F22 Pb8 Zn3 [#2], element: F, temperature: 800, vacancies: 0 / PET-MAD, by classical dynamics (remark: the mean slope of a curved Arrhenius plot) / Ea for F diffusion (perfect crystal, uMLIP-MD): 0.44 eV
orthorhombic perovskite KHgF₃, element: F, temperature: 800, vacancies: 0 / PET-MAD, by classical dynamics / Ea for F diffusion (perfect crystal, uMLIP-MD): 0.75 eV